{"formula": "CuIr2O6", "sg": "P42/mnm, tetragonal", "xc": "DFT-r2SCAN", "K/G": 2.92, "P-wave velocity V_P [km/s]": 6.03, "transverse acoustic velocity [km/s]": 2.92, "Debye-averaged speed of sound [km/s]": 3.29, "Debye temperature [K]": 449, "lower limit of lattice thermal conductivity [W/m-K]": 1.4}
{"formula": "Mn2Fe", "sg": "Cmcm, orthorhombic", "xc": "DFT-r2SCAN", "magnetic moment [μB per atom]": 0.82}